{"formula": "SrAu5", "sg": "P6/mmm", "xc": "SCAN+rVV10", "E_form [eV/atom]": -0.53}
{"formula": "BaNiGe3", "sg": "I4mm", "xc": "TM", "remark": "doubtful: it includes the strain energy of another functional's geometry", "E_form [eV/atom]": -0.52}